GAM predicts that ordered CdS₀.₄Te₀.₆ [Imm2, #44] (remark: doubtful: it includes the strain energy of another functional's geometry) has a formation energy of -0.40 eV/atom.